DFT results

| Formula | System | Functional | Remark | Segregation energy from the film's middle (negative if favorable) [eV per Lu] |
|---|---|---|---|---|
| polar o-phase (Pca21) HfO2 (001) film with 6 layers of metal ions and vacuum on both sides | polar axis c, 1×2 cell, with 2 × (OH⁻ added on the positive face and H⁺ added on the negative face), doped with 2 Lu for Hf and 1 O vacancy per 52 Å² cell, dopants in the outermost cation layer at the polarization's positive face | PBEsol on r2SCAN+rVV10 geometries | the same calculation in r2SCAN+rVV10 missed its lab check; includes a lasting rearrangement of the host | 0.104 |